We ran r2SCAN+U on SrMg2VF8 (Cmmm) and found that its Weiss constant θ is -0.80 K.